Simulation summary

- Sr2ZrTiN4 [P4mm]: PBEsol direction-averaged hole mass m_h (harmonic mean) 0.474 m₀
- Mg2ZrGeN4 [P2/m]: PET-OMat-S (machine-learned potential) G_H 117.6 GPa, Young's modulus (Voigt–Reuss–Hill average) 288.6 GPa, ν_VRH 0.227, speed of sound (longitudinal, polycrystalline) 8.045 km s⁻¹, transverse elastic wave velocity in the polycrystal 4.782 km s⁻¹, Debye temperature derived from elastic moduli 712.4 K
- Li2AgIn [F-43m]: WC electronic density of states near the Fermi level (within about 0.2 eV) 0.325 states/eV per atom, mean Fermi speed 10.27 10⁵ m/s
- Cs2NaNbOF5 [I4mm], +1% strain applied along the [110] axis: PBEsol electronic density of states near the Fermi level (within about 0.2 eV) 0.539 states/eV per atom, strain energy -0.140 meV per atom, axial stress under uniaxial loading (tensile positive) 0.467 GPa
- HfZr3Mo2Ge4 [Amm2]: PBEsol mean atomic volume 17 Å³/atom
- PdGa6 [P4/mmm]: r2SCAN electronic density of states near the Fermi level (within about 0.2 eV) 0.309 states/eV per atom
- KGeBi [P6_3mc]: HSE06 (remark: doubtful: it includes the strain energy of another functional's geometry) formation energy from the elements -0.2 eV per atom
- Pb3Sn3S2Se4 [P-3m1]: r2SCAN (remark: without LO-TO splitting) highest-frequency Γ mode without LO–TO splitting 228 cm-1